m-ZrO2, Ca(Zr) defect by r2SCAN → net atomic charge of Ca from Bader analysis, defect charge state 0 1.57 e, net atomic charge of Ca from Bader analysis, defect charge state -2 1.57 e